HSE predicts that Cd2GeS4 [I-42m] has a calculated smallest valence-to-conduction band separation at the same k-point of 3.12 eV, a calculated band gap including spin-orbit coupling of 3.00 eV, a ρ of 3.93 g/cm3 and an energy above the lowest-energy combination of other phases of 1 meV/atom.

HSE gives ZnSiAsP [I2_12_12_1] a calculated smallest valence-to-conduction band separation at the same k-point of 1.86 eV and a calculated band gap including spin-orbit coupling of 1.77 eV.